Computed values

V2Mo2C3 [C2/m] by r²SCAN => D(E) averaged from about 0.2 eV below to about 0.2 eV above E_F 0.496 states/eV per atom
Y₄AgZn (1 1 0) [P4/mmm], 12.5 Å thick layer by vdW-DF3-opt2 => D(E) averaged from about 0.2 eV below to about 0.2 eV above E_F 1.432 states/eV per atom
VMoNbS₆ [Cm], ultrathin sheet, layer count 2 by r²SCAN => D(E) averaged from about 0.2 eV below to about 0.2 eV above E_F 0.356 states/eV per atom
Au₆Ag₅Cu (0 0 1) [Immm], 6.1 Å thick layer by SG4 (remark: doubtful) => D(E) averaged from about 0.2 eV below to about 0.2 eV above E_F 0.361 states/eV per atom
NiAu₂In (1 0 0) [I4/mmm], 6.1 Å thick layer by BEEF-vdW => D(E) averaged from about 0.2 eV below to about 0.2 eV above E_F 0.599 states/eV per atom
NbRuGe (112̄0) [P6̄m2], 6.4 Å thick layer by HSE => D(E) averaged from about 0.2 eV below to about 0.2 eV above E_F 0.688 states/eV per atom
Sc2Se [Pnma], (100) surface, 14.4 Å film by GGA-PBEsol => D(E) averaged from about 0.2 eV below to about 0.2 eV above E_F 1.047 states/eV per atom
Mg₃Hf₃Zr (0001) [P6₃/m], 7.4 Å thick layer by HSE => D(E) averaged from about 0.2 eV below to about 0.2 eV above E_F 0.762 states/eV per atom
Ca₂RuGa₃ (101̄0) [P6₃/mmc], 9.5 Å thick layer by HSE => D(E) averaged from about 0.2 eV below to about 0.2 eV above E_F 0.448 states/eV per atom
Ca₃Ga₄Al₂ (0 1 0) [C2/m], 8.8 Å thick layer by HSEsol => D(E) averaged from about 0.2 eV below to about 0.2 eV above E_F 0.454 states/eV per atom
MgYNi₂Si₂ (112̄0) [P3̄m1], 4.0 Å thick layer by MGGAC => D(E) averaged from about 0.2 eV below to about 0.2 eV above E_F 0.665 states/eV per atom
TaW₃Mo₄ (0 1 0) [Immm], 6.7 Å thick layer by GGA-PBEsol => D(E) averaged from about 0.2 eV below to about 0.2 eV above E_F 0.950 states/eV per atom
Nb5Te4 [I4/m] by DFT-LDA => D(E) averaged from about 0.2 eV below to about 0.2 eV above E_F 0.629 states/eV per atom
ScNi₃Ga₂ (101̄0) [P6₃/mmc], 3.5 Å thick layer by HSE => D(E) averaged from about 0.2 eV below to about 0.2 eV above E_F 0.456 states/eV per atom
LaZnSi (112̄0) [P6₃/mmc], 8.3 Å thick layer by r²SCAN => D(E) averaged from about 0.2 eV below to about 0.2 eV above E_F 0.629 states/eV per atom
VW8Mo4 [R-3m], (10-11) surface, 7.6 Å film by r²SCAN => D(E) averaged from about 0.2 eV below to about 0.2 eV above E_F 0.815 states/eV per atom
BaMnP (1 0 0) [P4/nmm], 7.5 Å thick layer by GGA-PBEsol => D(E) averaged from about 0.2 eV below to about 0.2 eV above E_F 0.854 states/eV per atom, DOS spin polarization near E_F -18.62 %, maximum local spin moment 2.227 μ_B
TiW₂Mn (1 1 0) [F4̄3m], 6.5 Å thick layer by BLYP => D(E) averaged from about 0.2 eV below to about 0.2 eV above E_F 1.165 states/eV per atom, DOS spin polarization near E_F -3.58 %, maximum local spin moment 2.137 μ_B
SrIr2Ge2 [I4/mmm] by r²SCAN+SOC => D(E) averaged from about 0.2 eV below to about 0.2 eV above E_F 0.242 states/eV per atom
Fe₃Ga₂ (101̄1) [R3̄m], 10.1 Å thick layer by r²SCAN => D(E) averaged from about 0.2 eV below to about 0.2 eV above E_F 0.467 states/eV per atom, DOS spin polarization near E_F -23.46 %, maximum local spin moment 2.953 μ_B
Zr₂RuPd [P4/mmm] by r²SCAN => D(E) averaged from about 0.2 eV below to about 0.2 eV above E_F 0.774 states/eV per atom, average Fermi velocity 4.481 10⁵ m/s
YAu₃Ga₂ (1 0 0) [C2/m], 15.2 Å thick layer by r²SCAN (remark: doubtful) => D(E) averaged from about 0.2 eV below to about 0.2 eV above E_F 0.350 states/eV per atom
PdAg₂ (0 0 1) [Pnma], 18.1 Å thick layer by WC => D(E) averaged from about 0.2 eV below to about 0.2 eV above E_F 0.345 states/eV per atom
MoNi₅ [Cmmm] by GGA-PBEsol => D(E) averaged from about 0.2 eV below to about 0.2 eV above E_F 0.910 states/eV per atom, modulus of rigidity (Hill average) 107.0 GPa, E_VRH 280.0 GPa, ν_VRH 0.309, isotropic aggregate V_P 6.313 km/s, transverse elastic wave velocity in the polycrystal 3.320 km/s
NaO3 [Imm2], (110) surface, 13.4 Å film by GGA-PBEsol (remark: doubtful: the cells may differ in a second way, such as a distortion that only some of them made, so their differences needn't come from the stated change) => D(E) averaged from about 0.2 eV below to about 0.2 eV above E_F 0.289 states/eV per atom
V2Ru, (0001) film, about 13 Å thick ({111} on the underlying cubic axes) by optB86b-vdW => D(E) averaged from about 0.2 eV below to about 0.2 eV above E_F 0.944 states/eV per atom
Y₂Ge₃ [Immm] by r²SCAN+SOC => D(E) averaged from about 0.2 eV below to about 0.2 eV above E_F 0.335 states/eV per atom
NbSi [P213], (001) surface, 5.0 Å film by HSE => D(E) averaged from about 0.2 eV below to about 0.2 eV above E_F 0.472 states/eV per atom
Ba₅Ca (1 0 1) [P4/mmm], 13.7 Å thick layer by vdW-DF-cx => D(E) averaged from about 0.2 eV below to about 0.2 eV above E_F 0.970 states/eV per atom
Co₄Pt (1 1 0) [I4/m], 12.0 Å thick layer by r²SCAN => D(E) averaged from about 0.2 eV below to about 0.2 eV above E_F 0.869 states/eV per atom, DOS spin polarization near E_F -69.45 %, maximum local spin moment 2.141 μ_B
SbAs2Se6 [C2/c], (110) surface, 15.8 Å film by optB86b-vdW (remark: doubtful) => D(E) averaged from about 0.2 eV below to about 0.2 eV above E_F 0.241 states/eV per atom
La₂PtAs (0 0 1) [Cmcm], 8.7 Å thick layer by GGA-PBEsol => D(E) averaged from about 0.2 eV below to about 0.2 eV above E_F 0.619 states/eV per atom